crystal	system	functional	remark	result
a-SiO₂ with a surface OH coverage of 4.1 per nm²	reaction O-H* + GeH4 → O-GeH3* + H2, 1.45 nm² cell	ωB97M-V//r²SCAN+rVV10	not checked against measurements; one patch of a glass that a learned potential made; the slab has a lower form	reaction energy (from the separated reactants to the adsorbed products) -0.32 eV; reaction energy (from the separated reactants to the separated products) -0.24 eV; desorption energy of the gaseous product 0.07 eV
CH₃NC(CH₃)NCH* → CH₃NC(CH₃)NC* + H* on Cu(111)	-	optB88-vdW//rev-vdW-DF2	not checked against measurements	reaction energy (each species adsorbed separately) 0.15 eV
elementary step Mo(CO)₃* + * → Mo(CO)₂* + CO* on Mo(321)	-	optB88-vdW//rev-vdW-DF2	this method puts whole depositions too far uphill	reaction energy (each species adsorbed separately) -0.19 eV
conversion of Al(CH₃)* + H* to Al* + CH₄* over the ruthenium (0001) surface	-	RPBE//rev-vdW-DF2	this method puts whole depositions too far uphill	reaction energy (each species adsorbed separately) 0.71 eV
pristine (100) surface of TiN	reaction MoO2Cl2 → MoO2Cl* + Cl* at a full inhibitor layer of bis(dimethylamino)dimethylsilane (bound by SiMe2(NMe2)2 → SiC4H12N* + C2H6N*; 1.1 per nm²), 1.78 nm² cell	rev-vdW-DF2//r²SCAN+rVV10	not checked against measurements	reaction energy (from the separated reactants to the adsorbed products) -3.36 eV
CH₃N(C)CH₂CNCH₂* → CH₃N(C)CH₂CNCH* + H* on Ni(111)	-	rev-vdW-DF2	not checked against measurements	reaction energy (each species adsorbed separately) -0.07 eV
a-Al₂O₃ with a surface OH coverage of 7.2 per nm²	reaction O-H* + AlMe2(OiPr) → O-AlMe(OiPr)* + CH4 (AlMe2(OiPr) = isopropoxodimethylaluminium) at a full inhibitor layer of aniline (bound by aniline + OH* → C6H6N* + H2O; 4.5 per nm²), less one molecule per cell,, 1.11 nm² cell	optB88-vdW//r²SCAN+rVV10	not checked against measurements; one patch of a glass that a learned potential made; other bonds change too; the slab has a lower form	reaction energy (from the separated reactants to the adsorbed products) -1.36 eV; reaction energy (from the separated reactants to the separated products) -2.39 eV
clean (001) surface of C54-type TiSi₂	reaction Ru(cymene)(chd) → C16H21Ru* + H* (by C-H scission; Ru(cymene)(chd) = (1,3-cyclohexadiene)(p-cymene)ruthenium), 1.57 nm² cell	optB88-vdW//r²SCAN+rVV10	not checked against measurements; the slab has a lower form	reaction energy (from the separated reactants to the adsorbed products) -3.25 eV
the reaction Ta(NH)F* → TaF* + NH* on N-terminated ε-TaN(10-11)	-	r²SCAN+rVV10//rev-vdW-DF2	this method puts whole depositions too far uphill	reaction energy (each species adsorbed separately) 0.28 eV
Si(111) covered by 1 ML H (one per top Si atom)	etch step F2(g) → F (on its neighbour Si and a further Si) + F (on the site's own Si), with the surface's Si-Si parted (the first reaction of F2 near the Si-Si back bond of (*Si)3SiH), 1.15 nm² cell	HSE06-D3(BJ)//r²SCAN+rVV10	not checked against measurements	reaction energy (from the separated reactants to the product) -4.94 eV
CH₃CHCHCH₂* → CH₂CHCHCH₂* + H* on Ir(111)	-	r²SCAN+rVV10//rev-vdW-DF2	not checked against measurements	reaction energy (each species adsorbed separately) -0.29 eV
Si(001) 2×1 surface with the first layer replaced by Ge, without co-adsorbates	reaction SiCl3* → SiCl2* + Cl* (decomposition of an adsorbed fragment; the group's Cl moves to a surface Ge atom that is two bonds from its site, and its Si atom bonds to a surface Ge atom that is two bonds from its site) at the two atoms of one dimer (Ge-SiCl3 and Ge-Cl), 2.36 nm² cell	r²SCAN+rVV10	not checked against measurements; a state with two lone dangling bonds may have a lower, spin-polarized form	reaction energy 0.27 eV